Cr2Ta2C3 [P-1], W substituting for Ta, 1 in 10
functional: DFT-HSE06
electronic density of states near the Fermi level (within about 0.4 eV): 0.326 states/eV per atom

La₅GaAl₂ [I4/mcm, No. 140], neutral Ga vacancy, 32-atom cell
functional: DFT-r2SCAN
electronic density of states near the Fermi level (within about 0.4 eV): 0.950 states/eV per atom